In2Ga2PAs3 (Cmm2), P1 configuration, 67% heteroatomic pairs by HSE03 (remark: doubtful: it includes the strain energy of another functional's geometry) → energy relative to the Cmm2 ordering 0.548 meV atom⁻¹
Ga2In2P3As (Cmm2), ordered variant in P1 by sX-LDA (remark: doubtful: it includes the strain energy of another functional's geometry) → energy relative to the Cmm2 ordering 0.585 meV atom⁻¹
V2MoO8 (P1), P1 order by GGA-PBEsol (remark: doubtful: a label or description may not fit the structure that was computed) → energy relative to the Cmm2 ordering -9.208 meV atom⁻¹
InGa3P2Sb2 (Cc) by GGA-PBEsol → energy relative to the Cmm2 ordering 6.065 meV atom⁻¹